Calculated properties

[PBE+D3(BJ)] hexagonal BP (P63/mmc, #194): energy relative to wurtzite = 467.0 meV/atom
[PBE] MgO (F-43m): energy relative to wurtzite = 33.02 meV/atom
[SCAN] cubic aluminum arsenide AlAs (Pa-3, #205): energy relative to wurtzite = 166.7 meV/atom
[r2SCAN] GaN (P63/mmc): energy relative to wurtzite = 619.9 meV/atom
[MACE-MPA-0 (machine-learned potential)] hexagonal BN (P63/mmc, #194): energy relative to wurtzite = 1610 meV/atom
[PBE] rocksalt AsGa (remark: doubtful: it includes the strain energy of another functional's geometry): energy relative to wurtzite = 314.2 meV/atom
[PBEsol] zincblende CdS: energy relative to wurtzite = 0.79 meV/atom
[MS2] NaCl-type CdTe (remark: doubtful: it includes the strain energy of another functional's geometry): energy relative to wurtzite = 129.5 meV/atom
[GFN1-xTB (tight binding)] hexagonal indium nitride InN (P-6m2, #187): energy relative to wurtzite = 386.4 meV/atom
[SCAN] cubic AlP: energy relative to wurtzite = -4.78 meV/atom
[LDA] cubic beryllium oxide BeO (F-43m, #216) (remark: doubtful: it includes the strain energy of another functional's geometry): energy relative to wurtzite = 6.37 meV/atom
[PBE+D3(BJ)] layered hexagonal AlN, P63/mmc symmetry prior to optimization (remark: doubtful: it includes the strain energy of another functional's geometry): energy relative to wurtzite = 100.4 meV/atom
[revPBE] zincblende OZn: energy relative to wurtzite = 7.35 meV/atom
[r2SCAN] cubic manganese nitride MnN (Fm-3m, #225) (remark: not the ground state; doubtful: it includes the strain energy of another functional's geometry): energy relative to wurtzite = -250.2 meV/atom
[PW91] zincblende NNb (remark: doubtful: it includes the strain energy of another functional's geometry): energy relative to wurtzite = 38.73 meV/atom
[PET-OMat-S+D3(BJ) (machine-learned potential)] 15R-SZn: energy relative to wurtzite = -1.59 meV/atom
[PBE] zinc telluride ZnTe: energy relative to wurtzite = -6.87 meV/atom
[PET-MAD-S 1.6 (machine-learned potential)] zinc-blende CuCl (F-43m), started as R3m: energy relative to wurtzite = 2.05 meV/atom
[SevenNet-l3i5 (machine-learned potential)] gallium phosphide GaP: energy relative to wurtzite = -4.93 meV/atom
[WC] delta-NW (remark: doubtful: it includes the strain energy of another functional's geometry): energy relative to wurtzite = -55.62 meV/atom
[SevenNet-l3i5 (machine-learned potential)] hexagonal ordered Si0.5Ge0.5 (P63/mmc, #194): energy relative to wurtzite = 221.1 meV/atom
[WC] orthorhombic aluminum antimonide AlSb (Cmcm, #63) (remark: doubtful: it includes the strain energy of another functional's geometry): energy relative to wurtzite = 123.9 meV/atom
[PBE] 3C-CSi (F-43m, #216): energy relative to wurtzite = -2.90 meV/atom
[Stillinger-Weber (force field)] hexagonal CdSe, input geometry: Cmc2_1, No. 36: energy relative to wurtzite = 0.00 meV/atom